Computed values

formula	case	theory	remark	⁷¹Ga QCC (C_Q) [MHz]
amorphous InGaZnO_x (In/Ga/Zn molar ratio 2/2/1)	Ga atom (bonded to 6 O; 3.81 Å from the defect) at interstitial H (charge -1; as H on metal; nearest metals Ga at 1.7 Å, Zn at 1.8 Å, Zn at 2.7 Å, Ga at 3.0 Å and Ga at 3.1 Å)	LAK on r2SCAN geometries	such values missed their lab check; a learned potential made the glass; usually not the lowest form at this charge	-5.9
glassy Ga₂O₃	Ga atom (bonded to 5 O; 3.93 Å from the defect) at an O vacancy holding one H (charge -1; as H on metal; the missing O was bonded to 4 Ga; nearest metals Ga at 1.9 Å, Ga at 2.1 Å, Ga at 2.2 Å, Ga at 2.3 Å and Ga at 3.2 Å)	HSE06 on r2SCAN geometries	such values missed their lab check; a learned potential made the glass; metals trap two of the electrons, and in HSE06 such forms are almost never as stable as charge +1	18.0